Calculated properties

compound  symmetry  system  functional  remark  result
RuRh5Pd2  I4/mmm  neutral Ru vacancy, 32-atom cell  r2SCAN meta-GGA  -  density of states within about 0.4 eV of the Fermi level 1.300 states/eV per atom
Pt6PdAl  P4/mmm  Co substituting for Pd, 1 in 4  DFT (PBEsol)  -  density of states within about 0.4 eV of the Fermi level 0.957 states/eV per atom; spin polarisation near the Fermi level -8.55 %; net spin moment of the cell 2.845 μB; largest spin moment on one atom 2.050 μB
Hf3Rh2Co  No. 123  -  MS-B86bl  doubtful: a missing or small moment may come from starting with too little spin, or none  density of states within about 0.4 eV of the Fermi level 0.931 states/eV per atom
La2Pd4AgSi3  No. 115  Au at the Pd position (site 2 of 3), 1 out of 16  MS0  -  density of states within about 0.4 eV of the Fermi level 0.527 states/eV per atom
NbMoS2Se2  Pm  P substituting for Se (site 4 of 4), 1 in 8  r2SCAN+D3(BJ)  -  density of states within about 0.4 eV of the Fermi level 0.350 states/eV per atom
BaCa2Mg2In2  No. 166  -  vdW-DF-C09  -  density of states within about 0.4 eV of the Fermi level 0.609 states/eV per atom
TaAu5  No. 38  -  MVS  -  density of states within about 0.4 eV of the Fermi level 0.480 states/eV per atom
Hf3PtS4Te4  No. 10  -  HSE03  -  density of states within about 0.4 eV of the Fermi level 0.217 states/eV per atom
Cu3Au-type PtCu3  -  -  vdW-DF2  -  density of states within about 0.4 eV of the Fermi level 0.475 states/eV per atom
cubic Ti2C  -  La at the Ti position, 1 out of 32  DFT (PBEsol)  -  density of states within about 0.4 eV of the Fermi level 0.556 states/eV per atom
V4N  No. 221  -  HISS  -  density of states within about 0.4 eV of the Fermi level 0.693 states/eV per atom
Mn8Co3NiAl4  No. 215  -  r2SCAN meta-GGA  -  density of states within about 0.4 eV of the Fermi level 0.749 states/eV per atom; spin polarisation near the Fermi level -46.84 %; largest spin moment on one atom 3.490 μB
Ta3GeN  No. 63  neutral antisite Ge on the N sublattice, 30-atom host supercell  HISS  -  density of states within about 0.4 eV of the Fermi level 0.318 states/eV per atom
La3Ir2  R-3  Sr substituting for La (10-fold site), 11.1% Sr  DFT (PBEsol)  -  density of states within about 0.4 eV of the Fermi level 0.691 states/eV per atom
Ti2TaNbC4  No. 25  -  optB88-vdW  -  density of states within about 0.4 eV of the Fermi level 0.315 states/eV per atom
Y4SbBi3  No. 13  As at the Bi position (site 3 of 3), 1 out of 12  DFT (PBEsol)  doubtful  density of states within about 0.4 eV of the Fermi level 0.165 states/eV per atom
La5AgPb3  No. 193  Sr at the La position (14-fold site), 1 out of 20  DFT (PBEsol)  -  density of states within about 0.4 eV of the Fermi level 0.979 states/eV per atom
MoCo2Ni  No. 69  -  HSE06 hybrid DFT  -  density of states within about 0.4 eV of the Fermi level 0.597 states/eV per atom; shear modulus (Hill average) 134.3 GPa; Young's modulus (Hill average) 348.3 GPa; Poisson's ratio (Hill average) 0.296; longitudinal speed of sound in a polycrystal 6.775 km/s; transverse speed of sound in a polycrystal 3.644 km/s
Zr8N3O2  No. 12  -  r2SCAN meta-GGA  -  density of states within about 0.4 eV of the Fermi level 0.479 states/eV per atom
Zr2PtPdAl2  No. 187  -  HSE06 hybrid DFT  -  density of states within about 0.4 eV of the Fermi level 0.501 states/eV per atom
AuAgIn  P3m1  neutral Au vacancy (site 4 of 4), 48-atom cell  r2SCAN+SOC  doubtful  density of states within about 0.4 eV of the Fermi level 0.284 states/eV per atom
TiWP2  No. 164  -  r2SCAN meta-GGA  -  density of states within about 0.4 eV of the Fermi level 0.445 states/eV per atom
Ti2ZrMoSe8  -  two-dimensional crystal  r2SCAN+D3(BJ)-ATM  -  density of states within about 0.4 eV of the Fermi level 0.271 states/eV per atom; spin polarisation near the Fermi level 53.61 %; largest spin moment on one atom 1.640 μB
Pt3Te8  R-3  -  SCAN+rVV10  -  density of states within about 0.4 eV of the Fermi level 0.463 states/eV per atom
HfNbTi2O8  No. 71  neutral antisite Hf on the Ti sublattice, 36-atom host supercell  r2SCAN+rVV10  -  density of states within about 0.4 eV of the Fermi level 0.281 states/eV per atom; spin polarisation near the Fermi level 64.02 %; net spin moment of the cell 2.976 μB; largest spin moment on one atom 0.376 μB
A15 Cr3Ir  -  Ti at the Ir position, 1 out of 8  r2SCAN meta-GGA  -  density of states within about 0.4 eV of the Fermi level 1.202 states/eV per atom
PtNi3Al4  I4/mmm  Sn substituting for Al, 1 in 16  r2SCAN+SOC  -  density of states within about 0.4 eV of the Fermi level 0.414 states/eV per atom
LaAl  Cmcm  Cd substituting for Al (4-fold site), 12.5% Cd  r2SCAN+SOC  -  density of states within about 0.4 eV of the Fermi level 0.613 states/eV per atom
Ba2SrAlO  No. 123  -  r2SCAN+rVV10  -  density of states within about 0.4 eV of the Fermi level 0.639 states/eV per atom
MgYAg6  No. 12  neutral Ag vacancy (next to 8 Ag, 3 Mg and 1 Y), 32-atom host supercell  r2SCAN meta-GGA  -  density of states within about 0.4 eV of the Fermi level 0.386 states/eV per atom
Ta5VSn2  No. 115  Mo at the vanadium position, 1 out of 4  DFT (PBEsol)  -  density of states within about 0.4 eV of the Fermi level 1.030 states/eV per atom
LaCoC2  No. 38  Ni at the Co position, 1 out of 8  HISS  -  density of states within about 0.4 eV of the Fermi level 0.124 states/eV per atom